First-principles data

When NiPdSi$_{2}$ in Pmn2$_{1}$, orthorhombic (-1.2% [010] uniaxial strain) is calculated with DFT-PBEsol, the electronic DOS in a window of about ±0.2 eV centered on the Fermi energy is 0.246 states/eV per atom, the elastic strain energy is 1.204 meV atom⁻¹ and the axial stress under uniaxial loading (tensile positive) is -2.424 GPa.
When Ge$_{2}$Ni$_{2}$O$_{5}$ in P$\bar{3}$m1, trigonal is calculated with DFT (LDA), the electronic DOS in a window of about ±0.2 eV centered on the Fermi energy is 0.734 states/eV per atom, the spin polarization near the Fermi level is -26.17 % and the largest local spin magnetic moment μ$_{spin}$ is 0.842 μB.
We ran DFT-PBE on AsTe in Fm$\bar{3}$m, cubic (biaxially strained by +1% in the (001) plane) and found that its electronic DOS in a window of about ±0.2 eV centered on the Fermi energy is 0.531 states/eV per atom and its ⟨v$_{F}$⟩ is 14.81 10⁵ m/s.
We ran DFT-r2SCAN on B2 AgLa and found that its electronic DOS in a window of about ±0.2 eV centered on the Fermi energy is 0.880 states/eV per atom and its ⟨v$_{F}$⟩ is 5.213 10⁵ m/s.
When AlNi2Cu2 in R-3m is calculated with DFT-r2SCAN, the electronic DOS in a window of about ±0.2 eV centered on the Fermi energy is 0.608 states/eV per atom.
When CoMn$_{2}$Pt in C2/m, monoclinic (external pressure of 7.5 GPa) is calculated with AM05, the electronic DOS in a window of about ±0.2 eV centered on the Fermi energy is 1.433 states/eV per atom and the ⟨v$_{F}$⟩ is 2.682 10⁵ m/s.
We ran DFT-PBEsol on Ga$_{2}$NbTi in Pmmm, orthorhombic (biaxially strained by -2.25% in the (001) plane) and found that its electronic DOS in a window of about ±0.2 eV centered on the Fermi energy is 0.468 states/eV per atom, its ⟨v$_{F}$⟩ is 4.963 10⁵ m/s and its elastic strain energy is 14.83 meV atom⁻¹.
We ran LDA (VWN) on PbSn in P2/c, monoclinic and found that its electronic DOS in a window of about ±0.2 eV centered on the Fermi energy is 0.589 states/eV per atom and its ⟨v$_{F}$⟩ is 9.429 10⁵ m/s.
We ran DFT-PBEsol on CCrFeN in P3m1, trigonal (-2.4% (0001) biaxial strain, out-of-plane dimension fixed) and found that its electronic DOS in a window of about ±0.2 eV centered on the Fermi energy is 0.656 states/eV per atom, its ⟨v$_{F}$⟩ is 2.425 10⁵ m/s, its spin polarization near the Fermi level is -24.10 % and its largest local spin magnetic moment μ$_{spin}$ is 1.077 μB.
We ran optB86b-vdW on Al$_{2}$Co$_{3}$Pt$_{3}$ in Fmmm, orthorhombic and found that its electronic DOS in a window of about ±0.2 eV centered on the Fermi energy is 1.113 states/eV per atom, its spin polarization near the Fermi level is -68.99 % and its largest local spin magnetic moment μ$_{spin}$ is 1.517 μB.
We ran DFT-r2SCAN on MoRu$_{3}$ in P$\bar{6}$m2, hexagonal and found that its electronic DOS in a window of about ±0.2 eV centered on the Fermi energy is 0.919 states/eV per atom and its ⟨v$_{F}$⟩ is 4.909 10⁵ m/s.
We ran DFT-PBEsol on GeSi$_{3}$Sn in R3m, rhombohedral (biaxially strained by +2% in the (0001) plane) and found that its electronic DOS in a window of about ±0.2 eV centered on the Fermi energy is 0.059 states/eV per atom, its elastic strain energy is 8.660 meV atom⁻¹ and its half-trace of the in-plane stress tensor (compression negative) is 3.013 GPa.